LDA gives Al2In2N2PAs in P1 a mixing energy relative to In4N2PAs and Al4N2PAs in the I-4 structure of -15.22 meV per atom.